O vacancy with added 2 H near the interface of amorphous Al2O3 on SnO(001), depth in SnO = 2.7 Å, relative to interface 1 | TASK (remark: one site in one model; the passivant doesn't stay bonded at the defect; includes a wider rearrangement of the stack; the same calculation in HSE06 missed its lab check) | transition level above valence band of SnO (+3/+2) 0.18 eV